SrMg2Cu2 (I4/mmm) by r2SCAN -> shortest Cu–Cu bond length 2.44 Å, closest Mg–Cu contact distance 2.75 Å, closest Sr–Cu contact distance 3.31 Å
InNi14Nb (P4/mmm) by r2SCAN -> shortest Ni–Ni bond length 2.44 Å, closest Nb–Ni contact distance 2.54 Å, closest Ni–In contact distance 2.54 Å